First-principles data

Calculations on trigonal Fe2CaBa3Se9 (#156) with DFT-r2SCAN (remark: not the ground state) yield a volume per atom of 28.2 Å³ per atom.